Crystal	Symmetry	Method	Result
TlNdTe2	#166	r2SCAN+rVV10	me* 0.57 m₀
K5BiO5	#5	r2SCAN shifted to the HSE06 gap	static refractive index n(0) 1.77; high-frequency dielectric constant 3.14; index of refraction n for 589 nm light 1.85; birefringence in the long-wavelength limit 0.117; optical birefringence at 589 nm 0.143; energy at which direct absorption first reaches 1 per micrometre 2.90 eV
Fr4OsO4	#87	r2SCAN+rVV10	hull distance 0.0 meV/atom; ρ_calc 8.29 g/cm3; formation energy E_f calculated with spin–orbit coupling (SOC) -1.397 eV atom⁻¹
NdNi2B2C	#139	DFT (r2SCAN)	minimum B–C interatomic distance 1.50 Å; minimum Ni–B interatomic distance 2.09 Å; minimum Nd–C interatomic distance 2.60 Å
NaInSiF6	#149	r2SCAN shifted to the HSE06 gap	energy at which direct absorption first reaches 1 per micrometre 5.46 eV; calculated blueshift of the absorption onset from the bandgap 0.17 eV; energy at which direct absorption first reaches 10 per micrometre 5.49 eV; α at 589 nm (direct transitions only) 0.00 per μm; ideal solar cell efficiency for a 0.5 μm thick absorber with direct absorption only 0.0 %
Na2NpCl5	#63	hybrid DFT (HSE06)	calculated electronic band gap 3.77 eV
CdInBr3	Pnma	r2SCAN+rVV10	E_form -0.93 eV atom⁻¹
BaAg2Pa2S7	#139	r2SCAN+rVV10	basal-plane hole effective mass 0.40 m₀; hole effective mass along the c axis 8.1 m₀
K2Be2O3	P21/c	DFT (r2SCAN)	calculated electronic band gap 4.13 eV
La3O3Se	#148	DFT (r2SCAN)	conduction-band density-of-states effective mass 1.2 m₀; effective conduction band density of states (300 K) 3.5e+19 cm⁻³; energy separation to the next conduction band 0.03 eV; hole effective mass 4.3 m₀; valence-band density-of-states effective mass 10 m₀; valence-band effective DOS at 300 K 8.1e+20 cm⁻³
Y3Mg3Ag2Ga	#189	DFT (r2SCAN)	calculated electronic band gap 0.00 eV
Sr4CaRu3O12	Im-3m	DFT (r2SCAN)	total magnetic moment per atom 0.00 Bohr magnetons per atom